Simulation summary

| Crystal | Space group | Method | Result |
|---|---|---|---|
| LaPt5Ga2 | Immm | r2SCAN | number of 5d electrons per lanthanum atom in filled states 2.0; centroid of the occupied La 5d PDOS (EF = 0) -3.06 eV; number of 4f electrons per lanthanum atom in filled states 0.2; centroid of the occupied La 4f PDOS (EF = 0) -2.24 eV; number of 5d electrons per platinum atom in filled states 9.0; centroid of the occupied Pt 5d PDOS (EF = 0) -3.39 eV |
| tetragonal Ag₉GaAl₂ | P4/mmm, no. 123 | r2SCAN | reflectance at a wavelength of 450 nm 70 %; reflectance at a wavelength of 550 nm 78 %; reflectance at a wavelength of 633 nm 83 %; reflectance at a wavelength of 650 nm 83 % |
| tetragonal Ag₂Au₅Zn₂In | P4/mbm, no. 127 | r2SCAN | interband part of Im ε(ω) at a photon energy of 0.5 eV 69; interband part of Im ε(ω) at a photon energy of 0.75 eV 54; interband part of Im ε(ω) at a photon energy of 1 eV 53; interband part of Im ε(ω) at a photon energy of 1.25 eV 38; interband part of Im ε(ω) at a photon energy of 1.5 eV 25; interband part of Im ε(ω) at a photon energy of 2 eV 13 |
| orthorhombic Y₂ReB₆ | Pbam, no. 55 | r2SCAN | plasma energy 2.33 eV; rms Fermi velocity ⟨v_F²⟩^(1/2) 3.54 ×10⁵ m/s; resistivity–mean free path product (ρλ) 34.6 ×10⁻¹⁶ Ω m²; plasma frequency along the direction where it is lowest 1.25 eV; maximum Drude plasma frequency 3.39 eV; figure of merit ρλ along the optimal transport axis 16.5 ×10⁻¹⁶ Ω m² |
| cation-ordered orthorhombic zinc titanium nitride | - | r2SCAN shifted to the HSE06 gap | n (E ∥ a, λ = 589 nm) 2.70; b-axis refractive index at 589 nm 2.67; refractive index at 589 nm for light polarized along c 2.74 |
| MgRhGe2 | Cmcm | r2SCAN | Rh-4d N(EF) per eV per Rh atom 0.43; Ge-4s N(EF) per eV per Ge atom 0.072; Ge-4p N(EF) per eV per Ge atom 0.29 |
| tetragonal Ca₂ZrIr₄Ga₃ | P4̄m2, no. 115 | r2SCAN | formation enthalpy -0.70 eV atom⁻¹ |
| tetragonal ordered BaBr₀.₅Cl₁.₅ | P4̄m2, no. 115 | r2SCAN+rVV10 | E_hull 46 meV atom⁻¹; cohesive energy of the solid 4.53 eV atom⁻¹; density ρ 3.79 g/cc |